First-principles data

compound, system, theory, strain energy per atom [meV atom⁻¹], average in-plane stress (σxx + σyy)/2 (tensile > 0) [GPa]
O3-ScNaO2, "biaxial ε∥ = +1%, (0001) plane", PET-OMat-S (machine-learned potential), 2.287, 2.994